C12H6Cl2N4O5 (P-1, No. 2) | r2SCAN+rVV10 shifted to the HSE06 gap | refractive index at 589 nm (at 41° from b) 1.60 | refractive index at 589 nm (at 21° from a) 2.02 | refractive index at 589 nm (at 44° from c) 2.35
Ca5Sb4 (Cmce, No. 64) | r2SCAN+rVV10 shifted to the HSE06 gap | refractive index at 589 nm (along a) 4.01 | refractive index at 589 nm (along b) 3.90 | refractive index at 589 nm (along c) 4.00